bare Ru(0001), reaction Ru(tmm)(CO)3 → C7H5O3Ru* + H* (by C-H scission; Ru(tmm)(CO)3 = tricarbonyl(trimethylenemethane)ruthenium) at a full inhibitor layer of butylsilane (bound by SiH3(nBu) → SiC4H10* + H2; 6.3 per nm²), less one molecule per cell,, 1.57 nm² cell by rev-vdW-DF2//r²SCAN+rVV10 (remark: not checked against measurements; from a constrained structure, not a true saddle; the inhibitors move aside, over an unknown barrier; the reference layer relaxed to a lower form) -> apparent activation energy relative to the separated reactants 4.65 eV, activation barrier from the adsorbed state 5.03 eV, transition-state destabilization by the inhibitor (positive if raised), inhibited minus uninhibited surface at their respective best sites 7.69 eV
clean W(110), H2 adsorbed on a full inhibitor layer of N,N-dimethylaniline (bound by PhNMe2 → C8H10N* + ½ H2; 2.0 per nm²), 1.48 nm² surface unit cell by transition-state theory on r²SCAN+rVV10 (remark: this method missed its lab check on layers' densities and losses) -> base-10 logarithm of the Arrhenius A factor for non-dissociative desorption in s⁻¹ at 250 °C 12.8, lg(k_des/s⁻¹), molecular desorption, T = 250 °C 12.9, lg(k_des/s⁻¹), molecular desorption, T = 350 °C 12.9, lg(k_des/s⁻¹), molecular desorption, T = 450 °C 12.9
amorphous HfO2 with 6.7 OH per 100 Å² of surface, reaction O-H* + ZnEt2 → O-ZnEt* + C2H6 (ZnEt2 = diethylzinc) at a full inhibitor layer of butanethiol (bound by BuSH + OH* → C4H9S* + H2O; 3.3 per nm²), 1.19 nm² surface unit cell by optB88-vdW//r²SCAN+rVV10 (remark: not checked against measurements; one patch of a glass that a learned potential made) -> apparent activation energy relative to the separated reactants -0.22 eV, activation barrier from the adsorbed state 0.47 eV, transition-state destabilization by the inhibitor (positive if raised), inhibited minus uninhibited surface at their respective best sites 0.08 eV, reaction energy from the separated reactants to the adsorbed products -1.70 eV, ΔEr for non-interacting reactants going to non-interacting products -1.45 eV
amorphous SiO2 with 4.1 OH per 100 Å² of surface, tricarbonyl(trimethylenemethane)ruthenium adsorbed on a full inhibitor layer of benzoic acid (bound by PhCOOH + OH* → C7H5O2* + H2O; 3.4 per nm²), less one molecule per cell,, 1.45 nm² surface unit cell by r²SCAN+rVV10 (remark: not checked against measurements; one patch of a glass that a learned potential made; the slab has a lower form) -> molecular adsorption energy (negative if bound) -0.82 eV
bare TiN(100) slab, reaction [C4H9S]* + ZnEt2 → Et* + [C4H9S]ZnEt (ZnEt2 = diethylzinc) at a full inhibitor layer of butanethiol (bound by BuSH → C4H9S* + ½ H2; 5.6 per nm²), less one molecule per cell,, 1.78 nm² supercell, gas pressure 10 Pa by transition-state theory on r²SCAN+rVV10 (remark: not checked against measurements; the reference layer relaxed to a lower form; with estimated vibrations) -> log10(net TOF / s⁻¹) at 150 °C, without competing reactions -7.3, log10(net TOF / s⁻¹) at 250 °C, without competing reactions -5.0, log10(net TOF / s⁻¹) at 350 °C, without competing reactions -3.5